{"formula": "Ti5TaCo4", "sg": "P4/mmm", "xc": "PBEsol+DMFT at 600 K with a fixed double counting, paramagnetic", "paramagnetic DMFT band gap [eV]": 0.0, "DMFT mass enhancement": 1.56, "DMFT-calculated electronic heat capacity coefficient per f.u. [mJ/(mol K²)]": 44.4, "maximum root-mean-square z component of the instantaneous local moment in DMFT [Bohr magnetons]": 1.63, "long-time local moment from DMFT [Bohr magnetons]": 0.50}
{"formula": "Mn₄Fe₂Ga₃", "sg": "P3̄m1", "xc": "PBEsol+DMFT at 600 K with a fixed double counting, paramagnetic", "paramagnetic DMFT band gap [eV]": 0.0, "maximum root-mean-square z component of the instantaneous local moment in DMFT [Bohr magnetons]": 3.28, "maximum persistent local moment μ_loc (one Cartesian component, paramagnetic DMFT) [Bohr magnetons]": 3.00}
{"formula": "NdNi₄Al₆", "sg": "P6̄m2", "xc": "r2SCAN+DMFT at 600 K with a fixed double counting, paramagnetic", "remark": "4f levels left out; 4f moments left out", "paramagnetic DMFT band gap [eV]": 0.0, "DMFT mass enhancement": 1.10, "DMFT-calculated electronic heat capacity coefficient per f.u. [mJ/(mol K²)]": 13.1, "maximum root-mean-square z component of the instantaneous local moment in DMFT [Bohr magnetons]": 0.94, "maximum persistent local moment μ_loc (one Cartesian component, paramagnetic DMFT) [Bohr magnetons]": 0.04}
{"formula": "YCo₃Ni₂", "sg": "P6/mmm", "xc": "PBEsol+DMFT at 600 K with a fixed double counting, paramagnetic", "paramagnetic DMFT band gap [eV]": 0.0, "DMFT mass enhancement": 2.08, "DMFT-calculated electronic heat capacity coefficient per f.u. [mJ/(mol K²)]": 79.2, "maximum root-mean-square z component of the instantaneous local moment in DMFT [Bohr magnetons]": 1.59, "maximum persistent local moment μ_loc (one Cartesian component, paramagnetic DMFT) [Bohr magnetons]": 0.75}